{"compound": "VTiAs", "space_group": "P6̄2m, hexagonal", "method": "PBEsol", "formation energy [eV/atom]": -0.75}
{"compound": "Zn₂Hg₄SnCdTe₈", "space_group": "Cm, monoclinic", "method": "r2SCAN", "formation energy [eV/atom]": -0.28}
{"compound": "Sr₄SiGe₃", "space_group": "Cm, monoclinic", "method": "r2SCAN+D3(BJ)+SOC", "remark": "doubtful: it includes the strain energy of another functional's geometry", "formation energy [eV/atom]": -0.70}
{"compound": "Ti₂Zr₂Si₃GeTe₄", "space_group": "Pm, monoclinic", "method": "PET-MAD-S 1.6 (machine-learned potential)", "remark": "doubtful: it relaxed to a cell whose proportions differ from the given one's by over 8%", "formation energy [eV/atom]": -0.78}